Calculated properties

m-HfO<sub>2</sub>, vacancy–tungsten complex (VHf–WHf), charge -3, spin 1/2, about C1 symmetry, nucleus: Hf with 7 O at 2.06 to 2.25 Å, 3.48 Å from the atom with the most spin / PBEsol on HSE06 geometries (remark: hardly checked against measurements for such a metal; the isotropic part lacks core polarization) / isotropic hyperfine coupling constant of ¹⁷⁷Hf 13.0 MHz / axial part (A∥ − A<sub>iso</sub>)/2 of the ¹⁷⁷Hf hyperfine tensor -0.25 MHz